When CuPt-ordered AlInP2 (-2% biaxial strain parallel to (0001)) is calculated with PET-OMat-S+D3(BJ) (machine-learned potential), the strain energy E_s is 8.744 meV/atom and the mean biaxial stress (tension positive) is -3.216 GPa.
We ran DFT (LDA) on AgLiTe in F-43m and found that its V/N is 21.2 Å^3/atom.
We ran hybrid DFT (HSE06) on CaZnPH in R-3m (remark: without LO-TO splitting) and found that its highest-frequency Γ mode without LO–TO splitting is 1289 1/cm.
When SnSiO4 in Cmmm (+2% biaxial strain parallel to (010)) is calculated with OFR2, the strain energy E_s is 17.18 meV/atom and the mean biaxial stress (tension positive) is 13.22 GPa.
When AuIrHf4 in P4/mmm (under uniaxial strain of +1% in the [001] direction) is calculated with hybrid DFT (HSE06), the computed band gap E_g is 0.00 eV.
When ScNbS4 in P2/c is calculated with optB88-vdW, the enthalpy of formation is -1.50 eV atom⁻¹.
We ran r2SCAN+rVV10 on Pb2GeSiSe8 in C2/m and found that its enthalpy of formation is -0.19 eV atom⁻¹.
We ran SevenNet-l3i5 (machine-learned potential) on Al2PdAgTa2 in C2/m and found that its lowest zone-center optical phonon frequency (negative if imaginary) is 41.36 1/cm.